Calculated properties

Calculations on Ti4Zn2N (Fd-3m) with DFT (r2SCAN) yield a states at the Fermi level per eV per atom of its element (Ti 3d) of 1.05, a states at the Fermi level per eV per atom of its element (Zn 3d) of 0.026 and a states at the Fermi level per eV per atom of its element (N 2p) of 0.061.
Calculations on BaRhAgSn2 (I-4m2) with DFT (r2SCAN) yield a nearest neighbours (Ag–Sn) of 2.70 Å, a nearest neighbours (Rh–Sn) of 2.70 Å and a nearest neighbours (Ba–Rh) of 3.69 Å.
Calculations on Sr3Al2Sb4 (C2/c) with r2SCAN+rVV10 yield a bulk over shear modulus of 1.73, a longitudinal sound speed of 3.92 km/s, a transverse sound speed of 2.24 km/s, a mean sound speed of 2.49 km/s, a Debye temperature of 232 K and a minimum lattice thermal conductivity of 0.46 W/(m K).
Calculations on CsVO2(NO3)2 (P2_12_12_1) with DFT (r2SCAN) yield a mean Bader charge (Cs) of 0.95 e, a mean Bader charge (V) of 2.30 e, a mean Bader charge (N) of 0.89 e and a mean Bader charge (O) of -0.63 e.
With DFT (r2SCAN), we obtain for Sc9Al3N2 (P-3m1) a bulk modulus of 93 GPa.
Calculations on Pt5IrSe12 (C2/m) with r2SCAN+rVV10 yield a plasma frequency of 1.83 eV, a rms Fermi velocity of 3.49 ×10⁵ m/s, a resistivity times mean free path of 53.7 ×10⁻¹⁶ Ω m², a lowest plasma frequency of 1.29 eV, a highest plasma frequency of 2.06 eV and a resistivity times mean free path along best axis of 42.5 ×10⁻¹⁶ Ω m².
Calculations on Ir4GeSi3 (Pm) with DFT (r2SCAN) yield a wavelength (dip in reflectance) of 660 nm and a reflectance (dip in reflectance) of 33 %.
Calculations on CsMgNpF6 (Imma) with r2SCAN shifted to the HSE06 gap yield an onset of direct absorption at 1 per μm of 4.96 eV, a calculated onset above band gap of 1.12 eV, an onset of direct absorption at 10 per μm of 5.52 eV, a direct absorption at 589 nm of 0.00 per μm and an efficiency of an ideal solar cell 0.5 μm thick by direct absorption of 0.0 %.
With r2SCAN+rVV10, we obtain for TaI2Br2 (Immm) a mean electron effective mass of 1.90 m_e.
With DFT (r2SCAN), we obtain for Sc2Rh3Si5 (Ibam) a volume of 15.4 Å³/atom.
With hybrid DFT (HSE06), we obtain for C20H12ClFO2S (P-1) a calculated band gap of 3.21 eV.
Calculations on Mg6Pt2Sn (Immm) with DFT (r2SCAN) yield a nearest neighbours (Mg–Pt) of 2.62 Å, a nearest neighbours (Pt–Sn) of 2.68 Å and a nearest neighbours (Mg–Sn) of 3.04 Å.
With hybrid DFT (HSE06), we obtain for Cs2MnAuSe4 (Amm2) a calculated least direct gap of 1.83 eV and a calculated band gap with spin-orbit coupling of 1.82 eV.
With DFT (r2SCAN), we obtain for LiPaAsN (P4/nmm) an electron density of states mass of 1.5 m_e, an effective density of conduction states at 300 K of 4.6e+19 per cm³, a distance to the next conduction band of 0.21 eV, a hole mass of 0.32 m_e, a hole density of states mass of 0.61 m_e and an effective density of valence states at 300 K of 1.2e+19 per cm³.
Calculations on C3H3N3S3 (P-1) with r2SCAN+rVV10 yield an electron density of states mass of 2.3 m_e, an effective density of conduction states at 300 K of 8.6e+19 per cm³, a distance to the next conduction band of 0.10 eV, a hole mass of 2.6 m_e, a hole density of states mass of 4.2 m_e and an effective density of valence states at 300 K of 2.2e+20 per cm³.
With DFT (r2SCAN), we obtain for RaAg6Se4 (I4/mmm) a states at Fermi level with spin-orbit coupling of 0.00 per eV per atom.
Calculations on La8RuRh2 (C2/m) with DFT (r2SCAN) yield an interband ε2 (3 eV) of 11 and an interband ε2 (5 eV) of 5.5.
With DFT (r2SCAN), we obtain for Mg6Rh2Pd (P-3m1) (remark: metallic, and in good metals electrons carry most of the heat) an electronic thermal conductivity by Wiedemann Franz at 300 K of 110 W/(m K), a bulk over shear modulus of 1.97, a longitudinal sound speed of 5.23 km/s, a transverse sound speed of 2.88 km/s, a mean sound speed of 3.21 km/s, a Debye temperature of 374 K and a minimum lattice thermal conductivity of 0.94 W/(m K).
Calculations on Y4InCBi (Cmcm) with DFT (r2SCAN) yield a volume of 26.6 Å³/atom.
Calculations on Ca3B2S6 (C2/c) with r2SCAN shifted to the HSE06 gap yield a refractive index at 589 nm (at 43° from a) of 2.12, a refractive index at 589 nm (at 29° from c) of 2.33 and a refractive index at 589 nm (along b) of 2.34.
Calculations on LaPt3Ga4 (P4/mmm) with DFT (r2SCAN) yield a resistivity times mean free path along worst axis of 19.7 ×10⁻¹⁶ Ω m².
With hybrid DFT (HSE06), we obtain for TlAu3O6 (C2/m) a calculated band gap of 2.44 eV.
Calculations on C2H8N8O6 (P-1) with r2SCAN+rVV10 yield a mean electron effective mass of 21.00 m_e.
Calculations on tin(II) phosphate (C2/c) with r2SCAN shifted to the HSE06 gap yield an onset of direct absorption at 1 per μm of 4.29 eV, a calculated onset above band gap of 0.90 eV, an onset of direct absorption at 10 per μm of 4.86 eV, a direct absorption at 589 nm of 0.00 per μm and an efficiency of an ideal solar cell 0.5 μm thick by direct absorption of 0.0 %.
Calculations on Ta2Ru3Ga (P4/mmm) with DFT (r2SCAN) yield a permittivity at 633 nm (ε1) of 16 and a permittivity at 633 nm (ε2) of 21.
Calculations on SrSn2Se3 (Pmc21) with r2SCAN+rVV10 yield a calculated least direct gap of 0.52 eV and a calculated band gap with spin-orbit coupling of 0.50 eV.
Calculations on CdNpO4 (Cmmm) with r2SCAN+U yield a largest spin moment within a sphere of 0.96 μB.
Calculations on C19H14FN3O3 (P-1) with r2SCAN+rVV10 yield a nearest neighbours (C–F) of 1.36 Å.
Calculations on IrInGe (Pnma) with DFT (r2SCAN) yield a nearest neighbours (Ir–Ge) of 2.55 Å and a nearest neighbours (Ir–In) of 2.82 Å.
Calculations on Cu2ZrSe3 (C2/m) with DFT (r2SCAN) yield an elastic constant (C46) of 1.9 GPa.
Calculations on ZnInSb (Pnma) with hybrid DFT (HSE06) yield a calculated band gap with spin-orbit coupling of 0.00 eV.
With DFT (r2SCAN), we obtain for Sc4C2BiSb (P-6m2) a volume of 18.4 Å³/atom.